{"formula": "near-interface Si dangling bond with three O neighbours in SiO2 on the polar 4H-SiC surfaces", "case": "4.6 Å into the amorphous SiO2 from interface 1, the Si face, (0001), of 4H-SiC against SiO2, total charge 0, reaction: Si-H + HCl → Si-Cl + H2", "xc": "RPBE", "remark": "one path at one site in one model; not checked against measurements", "EIS − [E(neutral passivated site) + E(HCl, gas)] [eV]": 0.96, "energy of the transition state with respect to a lone neutral passivated site and a free HCl molecule [eV]": 2.31, "asymptotic reaction energy (separated reactants to separated products) [eV]": -0.15}